Crystal	Space group	System	Theory	Work function [eV]
tetragonal Nb<sub>4</sub>WReB<sub>4</sub>(211) slab	P4/m, No. 83	-	r²SCAN	4.2
FeB-type LaSi	Pnma	(210) surface	r2SCAN+rVV10	3.2
monoclinic SbTeSe(40-1) slab	C2/m, No. 12	-	r2SCAN+rVV10	5.0
cubic MgHf<sub>3</sub>O(211) slab	Pm-3m, No. 221	-	r2SCAN+rVV10	3.8
tetragonal Pd<sub>8</sub>Ge(100) slab	I4/mmm, No. 139	-	r²SCAN	4.9
hexagonal Ni<sub>6</sub>P<sub>2</sub>S(30-32) slab	P-62m, No. 189	spin-paired calculation	r2SCAN+rVV10	5.0
CoZn3	Pm-3m	(111) surface	r2SCAN+rVV10	4.6
rhombohedral ThHf<sub>2</sub>N<sub>2</sub>(01-12) slab	R-3m, No. 166	-	r²SCAN	3.5
rhombohedral MnFe<sub>6</sub>Co(12-38) slab	R-3m, No. 166	-	r²SCAN	4.1
tetragonal BaMg<sub>2</sub>Si<sub>2</sub>(103) slab	I4/mmm, No. 139	-	r²SCAN	3.3
orthorhombic Mn<sub>2</sub>FeRh<sub>4</sub>Sn(122) slab	Pmmn, No. 59	-	r²SCAN	4.5
tetragonal Pt<sub>7</sub>Al(101) slab	P4/mbm, No. 127	-	r²SCAN	5.2
tetragonal NbMo<sub>2</sub>O<sub>6</sub>(100) slab	P4<sub>2</sub>/mnm, No. 136	-	r²SCAN	5.4
Nb3Sb	Pm-3n	(221) surface	r²SCAN	3.8
tetragonal CaY<sub>2</sub>O<sub>2</sub>(103) slab	I4/mmm, No. 139	-	r2SCAN+rVV10	3.0
rhombohedral YHfN<sub>2</sub>(10-14) slab	R-3m, No. 166	-	r²SCAN	1.6
hexagonal AlVN<sub>2</sub>(10-10) slab	P6<sub>3</sub>/mmc, No. 194	-	r²SCAN	3.3
orthorhombic Pa<sub>3</sub>O(051) slab	Immm, No. 71	-	r²SCAN	3.2
orthorhombic La<sub>3</sub>SnC(010) slab	Pnma, No. 62	-	r²SCAN	2.4
monoclinic Zr<sub>4</sub>C<sub>2</sub>O(201) slab	C2/m, No. 12	-	r²SCAN	3.4
B2 HfRu(210) slab	Pm-3m, No. 221	-	r²SCAN	3.8
Zr2Fe3Ni	R-3m	(21-31) surface	r²SCAN	3.7
Na4W11Si18	P4/nmm	(001) surface	r2SCAN+rVV10	3.1
tetragonal LaScGe(001) slab	I4/mmm, No. 139	-	r²SCAN	2.3
orthorhombic Cs<sub>2</sub>PtAu<sub>2</sub>(010) slab	Cmce, No. 64	-	r2SCAN+rVV10	1.6
ScTiTaOs4Al	P4/mmm	(201) surface	r²SCAN	4.1
orthorhombic SrCuGa(101) slab	Pnma, No. 62	-	r²SCAN	2.2
epsilon-Cu<sub>3</sub>Sn(121) slab	Pmmn, No. 59	-	r2SCAN+rVV10	4.7
monoclinic Pd<sub>3</sub>GeSi<sub>2</sub>(100) slab	P2<sub>1</sub>/c, No. 14	-	r²SCAN	4.7
rhombohedral CdScO<sub>2</sub>(0001) slab	R-3m, No. 166	-	r²SCAN	4.7
orthorhombic HfPd<sub>2</sub>Ag<sub>2</sub>(151) slab	Cmcm, No. 63	-	GGA-PBEsol	4.6
rhombohedral Hf<sub>11</sub>N<sub>12</sub>(0001) slab	R-3m, No. 166	-	r²SCAN	5.9